DFT results

We ran r²SCAN+SOC on Ga3U [Pm-3m, No. 221] and found that its N(E) within ~0.4 eV of E_F is 0.501 states/eV per atom, its largest on-site spin moment is 2.248 Bohr magnetons and its largest orbital moment magnitude on any atom is 0.966 Bohr magnetons. As measured, it has an ordered moment of 0.8 μB (AuCu3 type, for U, neutron diffraction or Mössbauer). When Sn2CuPd9 [P4/mmm, No. 123] (-2% [110] uniaxial strain) is calculated with SOGGA, the N(E) within ~0.4 eV of E_F is 0.824 states/eV per atom. When Nb5TaP6 [Amm2, No. 38] (biaxially strained by -3% in the (100) plane) is calculated with SCAN, the N(E) within ~0.4 eV of E_F is 0.226 states/eV per atom. We ran HSE06 hybrid DFT on NpGe3 [P4/mmm, No. 123] and found that its N(E) within ~0.4 eV of E_F is 0.388 states/eV per atom and its largest on-site spin moment is 3.390 Bohr magnetons. When Bi4Pt3La3 [I-43d, No. 220] (biaxially strained by +2% in the (001) plane) is calculated with AM05, the N(E) within ~0.4 eV of E_F is 0.796 states/eV per atom. We ran LAK on PtSiGe [P4/nmm] and found that its N(E) within ~0.4 eV of E_F is 0.273 states/eV per atom. We ran HSE06 hybrid DFT on SnGa2Co3Ge [C2/c, No. 15] (FM spin arrangement) and found that its N(E) within ~0.4 eV of E_F is 0.197 states/eV per atom, its spin polarisation in the vicinity of the Fermi level is -0.45 % and its largest on-site spin moment is 1.037 Bohr magnetons. We ran DFT (PBEsol) on Mn5WSc4 [P4/mmm, No. 123] (spin polarization neglected) and found that its N(E) within ~0.4 eV of E_F is 1.771 states/eV per atom and its energy relative to the FM-initialized state is 170.2 meV per Mn atom. When In3Rh2Ru [I4/mmm, No. 139] (biaxially strained by +0.75% in the (001) plane) is calculated with WC, the N(E) within ~0.4 eV of E_F is 0.355 states/eV per atom. We ran r2SCAN meta-GGA on Co3Ru2Si10 [R-3m, No. 166] (at 10 GPa) and found that its N(E) within ~0.4 eV of E_F is 0.304 states/eV per atom. We ran r2SCAN meta-GGA on Ti3GeN2 [P63/mmc, No. 194] (biaxially strained by -2.25% in the (11-20) plane) and found that its N(E) within ~0.4 eV of E_F is 0.437 states/eV per atom, its elastic strain energy is 16.40 meV per atom and its mean in-plane normal stress in the tension-positive convention is -9.943 GPa. When FeMnYSi2 [F222, No. 22] (at 6 GPa) is calculated with r2SCAN meta-GGA, the N(E) within ~0.4 eV of E_F is 0.504 states/eV per atom, the spin polarisation in the vicinity of the Fermi level is -29.24 % and the largest on-site spin moment is 2.409 Bohr magnetons. We ran HSEsol+SOC on HfZr3Pb2As2 [P-3m1] (P-3m1 order with 0% unlike pairs) and found that its N(E) within ~0.4 eV of E_F is 0.597 states/eV per atom. We ran r2SCAN meta-GGA on ScCu2O4 [I41/a] and found that its N(E) within ~0.4 eV of E_F is 0.257 states/eV per atom, its spin polarisation in the vicinity of the Fermi level is 87.64 % and its largest on-site spin moment is 0.316 Bohr magnetons. We ran DFT (PBEsol) on Co2Lu2Y2Mg3 [Pm, No. 6] and found that its N(E) within ~0.4 eV of E_F is 0.897 states/eV per atom and its relative energy vs. P2/m ordering is -5.611 meV per atom. When Pt7Fe2Mn5 [P4/mmm, No. 123] is calculated with mBEEF (remark: not the ground state), the N(E) within ~0.4 eV of E_F is 0.515 states/eV per atom, the spin polarisation in the vicinity of the Fermi level is -41.62 % and the largest on-site spin moment is 4.105 Bohr magnetons. We ran BEEF-vdW on TaZrHfTiSe8 [Cm, No. 8] (at 4 GPa) and found that its N(E) within ~0.4 eV of E_F is 0.360 states/eV per atom. When In6N3PAs2 [P3m1, No. 156] (P3m1 ordered phase, 33% dissimilar pairs) is calculated with r2SCAN meta-GGA, the N(E) within ~0.4 eV of E_F is 0.116 states/eV per atom. When Sr4WSnO8 [P4/mmm] (+4.5% uniaxial strain along [100], other dimensions held) is calculated with DFT (PBEsol), the N(E) within ~0.4 eV of E_F is 0.245 states/eV per atom, the elastic strain energy is 20.60 meV per atom and the axial stress under uniaxial loading (tensile positive) is 9.430 GPa. We ran DFT (PBEsol) on V3TaGe8 [Immm, No. 71] and found that its N(E) within ~0.4 eV of E_F is 0.430 states/eV per atom. When VPt4Se10 [C2/m] is calculated with rev-vdW-DF2, the N(E) within ~0.4 eV of E_F is 0.375 states/eV per atom, the spin polarisation in the vicinity of the Fermi level is 42.19 % and the largest on-site spin moment is 1.432 Bohr magnetons. When L12 Pd3La [Pm-3m, No. 221] is calculated with r²SCAN+SOC, the N(E) within ~0.4 eV of E_F is 0.252 states/eV per atom. When SmLiS2 [P4/mmm, No. 123] is calculated with v2-sregTM, the N(E) within ~0.4 eV of E_F is 0.705 states/eV per atom, the spin polarisation in the vicinity of the Fermi level is 91.78 % and the largest on-site spin moment is 4.999 Bohr magnetons. We ran HSE06 hybrid DFT on MnH2 (manganese dihydride) [I4/mmm, No. 139] (at 10 GPa) (remark: not the ground state) and found that its N(E) within ~0.4 eV of E_F is 0.200 states/eV per atom and its largest on-site spin moment is 2.522 Bohr magnetons.